Computed values

1. the first intermediate in the aqueous cleavage of the Si-O bond of SiF3-OSiH3 (a cluster model of SiO2) by H3PO4, 3 further explicit waters, etchant at 1 mol/L, associative path; at this point: adduct: B3LYP-D4/C-PCM Si-O distance (bond to the leaving group) 1.640 Å
2. third transition state in the aqueous cleavage of the Si-O bond of SiF3-OB(OH)2 (a cluster model of borosilicate glass) by acid hydrolysis with H3O⁺, 3 further explicit waters, etchant at 1 mol/L, associative path; at this point: H transfer: B3LYP-D4/C-PCM Si-O distance (bond to the leaving group) 1.849 Å, magnitude of the imaginary frequency 276 cm-1
3. intermediate in the aqueous cleavage of the Si-O bond of Si(OH)2-O in the ring Si(OH)2O(Si(OH)2O)3 (a cluster model of SiO2) by OH⁻, 3 further explicit waters, etchant at 1 mol/L, associative path; at this point: adduct: B3LYP-D4/C-PCM Si-O distance (bond to the leaving group) 1.674 Å
4. third transition state in the aqueous cleavage of the Si-O bond of Si(OH)2-O in the ring Si(OH)2O(Si(OH)2O)3 (a cluster model of SiO2) by HF2⁻, 3 further explicit waters, etchant at 1 mol/L, associative path; at this point: H transfer: B3LYP-D4/C-PCM Si-O distance (bond to the leaving group) 1.864 Å, magnitude of the imaginary frequency 408 cm-1
5. the second transition state in the aqueous cleavage of the Si-O bond of Si(OH)3-OB(OH)3⁻ (a cluster model of borosilicate glass) by H3PO4, 3 further explicit waters, etchant at 1 mol/L, associative path; at this point: H transfer: B3LYP-D4/C-PCM Si-O distance (bond to the leaving group) 1.728 Å, magnitude of the imaginary frequency 539 cm-1
6. fourth intermediate in the aqueous cleavage of the Si-O bond of Si(NH2)2(OH)-OSiH3 (a cluster model of silicon oxynitride) by HF with H3O⁺, 3 further explicit waters, etchant at 1 mol/L, its parts already together, associative path; at this point: adduct: B3LYP-D4/C-PCM Si-O distance (bond to the leaving group) 1.779 Å, Si-F distance (new bond) 1.714 Å, angle between the new bond and the bond to the leaving group 89 degrees
7. second transition state in the aqueous cleavage of the Si-O bond of Si(OSiH3)2(SiH3)-OSiH3 (a cluster model of silicon's native oxide) by HF2⁻, 3 further explicit waters, etchant at 1 mol/L, associative path; at this point: Si-O breaks and H transfer: B3LYP-D4/C-PCM Si-O distance (bond to the leaving group) 2.278 Å, magnitude of the imaginary frequency 83 cm-1
8. gaseous SiOI2⁺, doublet, cation of: diiodooxosilicon: ωB97X-D3(BJ) Si-O distance 1.612 Å, Si-I distance (center to ligand) 2.300 Å, I-Si-I angle 131 degrees, I-Si-O angle 114 degrees
9. the intermediate in the aqueous cleavage of the Si-O bond of Si(CH3)2(OH)-OH (a cluster model of a low-k organosilicate) by F⁻, 3 further explicit waters, etchant at 1 mol/L, associative path; at this point: adduct: B3LYP-D4/C-PCM Si-O distance (bond to the leaving group) 1.720 Å, Si-F distance (new bond) 1.807 Å, angle between the new bond and the bond to the leaving group 87 degrees
10. the first transition state in the aqueous cleavage of the Si-O bond of Si(NH2)2(OH)-OSiH3 (a cluster model of silicon oxynitride) by OH⁻, 3 further explicit waters, etchant at 1 mol/L, associative path; at this point: Si-O forms and H transfer: B3LYP-D4/C-PCM Si-O distance (bond to the leaving group) 1.723 Å, magnitude of the imaginary frequency 212 cm-1, Si-O distance (forming bond) 2.101 Å, angle between the forming bond and the bond to the leaving group 179 degrees
11. Si(OH)2F-OSi(OH)3 cluster model of SiO2 at the second transition state of silicon–oxygen bond scission by OH⁻ in aqueous medium, 1 further explicit water, etchant at 1 mol/L, associative path; at this point: Si-O breaks: B3LYP-D4/C-PCM Si-O distance (bond to the leaving group) 2.322 Å, magnitude of the imaginary frequency 141 cm-1
12. the second transition state in the aqueous cleavage of the Si-O bond of Si(CH(CH3)2)(OH)2-OSiH3 (a cluster model of a low-k film or a silane's monolayer) by F⁻, 3 further explicit waters, etchant at 1 mol/L, associative path; at this point: Si-O breaks: B3LYP-D4/C-PCM Si-O distance (bond to the leaving group) 2.277 Å, magnitude of the imaginary frequency 167 cm-1